We ran the RPA on a reaction (on r2SCAN's orbitals, with some energies from r2SCAN) on simple cubic barium bismuthate (reaction: release_O2) (remark: from its rivals) and found that its energy cost of O2 loss within the random-phase approximation (RPA) is 1.73 eV per molecule.